Simulation summary

YLu₃Ag₂O₄ (Amm2) / r2SCAN-L (remark: doubtful: it includes the strain energy of another functional's geometry) / mixing energy relative to Y₂AgO₂ and Lu₂AgO₂ in the I4/mmm structure: 1.199 meV per atom
YLuAgO₂ (I4mm) / r2SCAN-L (remark: doubtful: it includes the strain energy of another functional's geometry) / mixing energy relative to Y₂AgO₂ and Lu₂AgO₂ in the I4/mmm structure: 1.484 meV per atom